Simulation summary

K3CeY2S6 (C2/m)
functional: r²SCAN+rVV10
shortest Y–S distance: 2.77 Å
shortest Ce–S distance: 2.85 Å
shortest K–S distance: 3.14 Å

BaHo2ZnO5 (Pnma)
functional: r²SCAN
shortest Zn–O distance: 1.97 Å
shortest Ho–O distance: 2.28 Å
shortest Ba–O distance: 2.70 Å

Na3ScAl2Se6 (C2/m)
functional: r²SCAN
volume: 21.7 Å3/atom

ScNb5Mo6 (Immm)
functional: r²SCAN
bare Drude plasma energy: 5.90 eV
minimum Drude plasma frequency over polarization directions: 5.42 eV
lowest plasmon excitation energy: 10.88 eV
negative of the ratio of the real to the imaginary part of the permittivity at 633 nm: 0.21
percentage of solar radiation absorbed by an opaque slab: 31 %
T_vis of a 10 nm film: 22 %

Am(SO4)2·4H2O (Fddd)
functional: r²SCAN+rVV10
per-atom electron population of the occupied S(3p) states: 1.2
DOS-weighted average of E − E_VBM over occupied S 3p states: -6.13 eV
per-atom electron population of the occupied O(2p) states: 4.9
DOS-weighted average of E − E_VBM over occupied O 2p states: -3.21 eV

Ga2TiF6 (C2/m)
functional: r²SCAN + SOC
magnitude of the valence-band spin splitting: 0.00 meV
spin-splitting parameter α of the valence band: 0.00 eV Å
magnitude of the conduction-band spin splitting: 0.00 meV
spin-splitting strength α in the conduction band: 0.00 eV Å

TiPtZn (Cmcm)
functional: r²SCAN
C44: 21.4 GPa
C55: 81.0 GPa
C66: 81.0 GPa

MnPt8 (I4/mmm)
functional: r²SCAN
formation energy: -0.24 eV/atom